Simulation summary

* WReS2Te2 in P-6m2: GGA-PBE density of states N(E) averaged over approximately E_F ± 0.2 eV 0.338 states/eV per atom
* Mo3AlC2 MAX phase: GGA-PBEsol E_f -0.11 eV atom⁻¹
* B4P2AsSb in Pmm2: GFN1-xTB (tight binding) conduction-band effective mass 0.48 m_0
* Li3LaPAs in P3m1: GGA-PBE calculated band gap E_g 0.55 eV